Calculated properties

When Co2Fe3Nb(PO4)6 (R3) is calculated with r²SCAN+U, the saturation magnetization is 0.026 T. We ran r²SCAN+U on Ag2MnCl6 (P2_1/c, no. 14) and found that its saturation magnetization is 0.16 T and its spin polarization P at the Fermi energy is 65 %. When Ba4AgSe3 (Pmmm, no. 47) is calculated with r²SCAN+rVV10, the saturation magnetization is 0.013 T and the spin polarization P at the Fermi energy is 9 %. When Rb2NaNpO4 (P2/m, no. 10) is calculated with r²SCAN+U, the saturation magnetization is 0.17 T.